First-principles data

Calculations on an undercoordinated C site (three Si neighbors, one dangling bond) to which O has been added near the boundary between SiO2 and the polar planes of 4H-SiC (1.0 Å deep in 4H-SiC, interface 2, C-face (000-1) 4H-SiC/SiO2) with HISS (remark: one site in one model; shallow levels aren't counted; a lower structure may be missing; the passivant also bonds to other atoms) yield a stable charge state at the VBM of 4H-SiC of 1 e and a thermodynamically stable charge state with the Fermi level at the 4H-SiC CBM of -1 e.
Calculations on a Ge dangling bond (backed by three Si) with added OH near the interface of SiO2 on relaxed Si0.75Ge0.25(001) (0.6 Å into the Si0.75Ge0.25 from interface 2) with HISS (remark: one site in one model; the site was built around H, so may be tight; a lower structure may be missing; not checked against measurements) yield a ΔE_rxn for passivation against O2 and H2 molecules at a mid-gap EF of Si0.75Ge0.25 (negative exothermic) of -3.48 eV and a passivation energy E_pass (H2O in, 1/2 H2 out, negative = exothermic) at midgap Fermi level of Si0.75Ge0.25 of -0.72 eV.
With harmonic transition-state theory on rev-vdW-DF2, we obtain for CH2NH2* → CHNH2* + H* on D0₂₃-ZrAl3(110), Al-terminated (remark: this method missed its lab check on barriers) a log10 of the forward rate coefficient in s⁻¹ at 200 °C of -0.3, a log10 of the forward rate coefficient in s⁻¹ at 300 °C of 2.0, a log10 of the forward rate coefficient in s⁻¹ at 400 °C of 3.6 and a base-10 logarithm of the per-site reverse rate constant in s⁻¹ at 300 °C and unit coverages of 8.4.
With ωB97M-V//ωB97X-D3(BJ), we obtain for the gas-phase dissociation SbH2(NHtBu)⁻ → SbH2 + NHtBu⁻ (remark: not checked against measurements; the ion is at best metastable) a D(0 K) of 1.27 eV.
With DFT-r2SCAN, we obtain for missing O atom near the interface of amorphous Al2O3 with amorphous SiO2 (a-SiO2 side of interface 1, d = 0.5 Å) (remark: one site in one model; a metastable level in HSE06; a lower state of another sort isn't counted; the same calculation in HSE06 missed its lab check) an Et − Ev (+2/+1), a-Al2O3 of 1.63 eV.
Calculations on the Ge_Zr-Nb_Zr associate in monoclinic O2Zr (defect charge -2, electron spin 1/2, point symmetry ~C1) with DFT-HSE06 yield a total germanium spin population of 0.00 electrons, a total niobium spin population of 0.76 electrons, a total oxygen spin population of 0.19 electrons and a total zirconium spin population of 0.05 electrons.
Calculations on the reaction TiF4* + SiCl3* → TiF3* + SiCl3F* on Si/Ti-terminated C54-TiSi2(131) (axes a < b < c) with harmonic transition-state theory on rev-vdW-DF2 (remark: this method missed its lab check on barriers; further bonds break past the saddle) yield a log10 of the site-normalized forward rate constant in s⁻¹ at unit coverages, 200 °C of -2.1, a log10 of the site-normalized forward rate constant in s⁻¹ at unit coverages, 300 °C of 0.5, a log10 of the site-normalized forward rate constant in s⁻¹ at unit coverages, 400 °C of 2.3 and a base-10 logarithm of the per-site reverse rate constant in s⁻¹ at 300 °C and unit coverages of 11.3.
With LAK on r²SCAN geometries, we obtain for a Zn atom (bonded to 3 O; to 4 O without the defect; 2.45 Å from the defect) at interstitial H (charge +1; as a hydroxyl; nearest metals Zn at 2.5 Å, In at 2.6 Å, In at 2.6 Å, In at 2.7 Å and In at 3.1 Å) in amorphous oxide of In and Zn in the atomic ratio 1:1 (remark: such values missed their lab check; a learned potential made the glass; includes a lasting rearrangement of the glass) an electric quadrupole interaction constant C_Q(⁶⁷Zn) of 58.7 MHz.
Calculations on an extra Ta atom in amorphous Ti38B25N37 (relaxed from the largest voids, mean over sites) with DFT-r2SCAN (remark: this method missed its lab check; a learned potential made the glass; the glass settled further at some sites; single hops understate the barrier to diffusion) yield a min Em (single hop) of 2.52 eV and a solution energy at the transition state of the lowest-barrier hop (bulk Ta reference) of 2.30 eV.
Calculations on a Hf atom (bonded to 6 O at 1.94 to 2.55 Å; 1.9 Å from the defect's centre; 2.4 Å into the amorphous HfO2 from the interface) at an O vacancy (charge 0; 4.2 Å into the amorphous HfO2 from the interface) in a stack of amorphous HfO2 on single-layer WSe2 with HSE06 on HSE06+D3(BJ) geometries (remark: one small model of the interface) yield an IAO atomic charge of hafnium in the electronic ground state of 1.32 e.
Calculations on the Mg_Zn-Zn_Ga associate in GaInO4Zn in P2/m (ordered cation arrangement, net magnetization 1 μB (q = 0), 0 μB (q = -1)) with DFT-r2SCAN (remark: from an extrapolated curve; such values missed their lab check) yield a lattice relaxation energy in charge state 0, starting from the relaxed structure of charge state -1 of 0.37 eV and a SHR in charge state 0, from the geometry of charge state -1 of 7.7.
With r²SCAN+rVV10, we obtain for the band of the bend of OH bonded to Si (the highest in wavenumber of 3 such; one mode per cell) at the reacting site after the step O-H* + SiH3(NiPr2) → O-SiH3* + HNiPr2 on amorphous SiO2 with 4.1 OH/nm² (1.5 nm² supercell) (remark: not checked against measurements; one small patch, and a learned potential made the glass; the product may have lower forms) an IR intensity per cell from the dynamic dipole normal to the surface of 26 km/mol.
Calculations on Ge on Mg's site in MgO in Fm-3m (net spin 0 μB at charge +2 and 1 μB at charge +1) with DD-r²SCAN (remark: one charge is never the lowest (negative U); such values missed their lab check) yield a lattice relaxation energy in charge state +2, starting from the relaxed structure of charge state +1 of 2.44 eV, a SHR in charge state +2, from the geometry of charge state +1 of 34, an effective mode energy in charge state +2, one-dimensional +2/+1 configuration coordinate of 68 meV, an effective mode energy in charge state +1, one-dimensional +2/+1 configuration coordinate of 57 meV and an emission linewidth at 0 K for hole capture by the +1 charge state of 0.86 eV.
With DD-PBE0, we obtain for interstitial hydrogen in amorphous indium tin oxide (In:Sn = 5:1) (number of atoms: 155, sample index: 2) (remark: a learned potential made the glass; the activation energy is too high, to judge by measurements on In-Ga-Zn oxides) a long-range Em from the lowest-energy site in the +1 charge state of 1.45 eV.
Calculations on the gas-phase dissociation NiH(dmamp) → NiH + dmamp (dmamp: 1-dimethylamino-2-methyl-2-propoxo) with B2GP-PLYP-D3(BJ)//ωB97X-D3(BJ) (remark: not checked against measurements; spin-contaminated) yield a ΔE_diss(0 K) of 4.23 eV.
Calculations on dissociation of adsorbed CH3CH2CH2CH3 into CH3CH2CH2CH2* and H* on Al-terminated Ni2Al3(10-11) with rev-vdW-DF2 yield a stretched C-H bond length in the TS geometry (bond breaking) of 1.48 Å, a ν‡ (magnitude of the imaginary frequency, fixed slab) of 1267 1/cm, a Q_ads^TS (Bader, net) of -0.75 e and a zero-point energy contribution to the forward activation barrier of -0.16 eV.
Calculations on a Zn atom (bonded to 5 O at 1.98 to 2.21 Å) in amorphous oxide of In and Zn in the atomic ratio 1:2 (sample 6, generated by quenching, no defect introduced) with r²SCAN with semicore states (remark: such values missed their lab check; a learned potential made the glass) yield an electric quadrupole interaction constant C_Q(⁶⁷Zn) of 12.3 MHz.
With r²SCAN+rVV10, we obtain for polar orthorhombic (Pca21) Hf0.5Zr0.5O2 with Al on 6.25% of the cation sites and Ta on 6.25% of the cation sites ((001) film at 0% biaxial strain, one quasi-random Hf14Zr14Al2Ta2O64 cell, single domain, axis 1 the long one and 3 along the polarization as counted from fluorite) (remark: not checked against measurements) an elastic stiffness constant C11 of 340 GPa, an elastic stiffness constant C22 of 392 GPa, an elastic stiffness constant C33 of 392 GPa, an elastic stiffness constant C23 of 131 GPa, an elastic stiffness constant C13 of 98 GPa and an elastic stiffness constant C12 of 128 GPa.
Calculations on a Ga atom (with a share of the trapped electrons; neighbours O at 1.85, 1.92 and 2.00 Å; nearest metal Ga at 2.46 Å; 3.93 Å from the defect) at interstitial H (charge -1; as a hydroxyl; nearest metals In at 2.5 Å, In at 2.5 Å, Ga at 2.5 Å, Ga at 2.6 Å and In at 2.6 Å) in amorphous oxide of In and Ga in the atomic ratio 1:2 with r²SCAN ΔSCF (remark: not checked against measurements; a learned potential made the glass; metals trap two of the electrons, and in HSE06 such forms are almost never as stable as charge +1; without the cell's charged background, about 0.2 eV higher per unit of positive charge) yield a Ga 2p core-level binding energy shift relative to the Ga average in the defect-free film of -0.57 eV.
With optB88-vdW//rev-vdW-DF2, we obtain for the reaction MoCp2Cl2* + Si* → MoCp2Cl* + SiCl* on Mo(110) precovered with 11.4 Si per nm² (1.75 nm² surface supercell) (remark: the same calculation in rev-vdW-DF2 missed its lab check on clean surfaces' barriers; the clean surface was searched harder than the layer; it binds differently on the clean surface; the clean surface's cell may differ in width) an ETS(covered) − ETS(clean), both relative to the gas phase of 1.70 eV.
With optB88-vdW//rev-vdW-DF2, we obtain for the reaction Al(acac)(CH3)2* → Al(CH3)2* + acac* on Al/Cu-terminated η2-CuAl(001) (axes b < c < a) (acac: acetylacetonate) (remark: the same calculation in rev-vdW-DF2 missed its lab check; only an estimate, as no saddle converged) a reaction barrier measured from the adsorbed reactant of 1.46 eV and a transition-state energy relative to the gas-phase reactant of -0.97 eV.
With DFT-PBEsol, we obtain for the band of the umbrella of CH3 bonded to Si (3 modes per cell) at the reacting site after the step O-H* + SiMe3(NMe2) → O-SiMe3* + HNMe2 on hydroxylated bixbyite Y2O3(111) surface with 3.1 bridging OH/nm² (1.9 nm² supercell) (remark: not checked against measurements; the product may have lower forms; rough, from few k-points) an IIR per cell (in-plane, x + y) of 98 km/mol.
Calculations on the reaction PH3(g) → PH2* + H* (dissociative adsorption; PH2 goes to the Ga atom and H to the N atom) at two bonded surface atoms (bare Ga and bare N) on clean (110) surface of GaAs (surface cell area 1.35 nm²) with ωB97M-V//r²SCAN+rVV10 (remark: not checked against measurements) yield an E_ads before reaction (negative = bound) of -0.79 eV, an E_rxn (product vs. separated reactants) of -1.68 eV and a ΔE_rxn from the separated reactants to the product, at the most favourable site found of -1.97 eV.
Calculations on an O atom (neighbours Ga at 1.84 Å (which has 4 O), Zn at 1.92 Å (4 O), In at 2.26 Å (5 O)) in amorphous In-Ga-Zn-O (In:Ga:Zn = 1:4:1) (defect-free, melt-quenched sample 5, broadened by 1 eV, energy scale aligned to the experimental peak of ZnO) with LAK with a full core hole on r²SCAN geometries (remark: not checked against measurements; a learned potential made the glass) yield an oxygen K-edge photoabsorption cross section at peak 1 of 4 of 0.98 Mb, a σ_peak (O K-edge, 2nd of 4 peaks) of 0.97 Mb, an oxygen K-edge X-ray absorption cross section at peak 3 of 4 of 0.71 Mb and an O K-edge XAS peak cross-section (peak 4 of 4) of 0.46 Mb.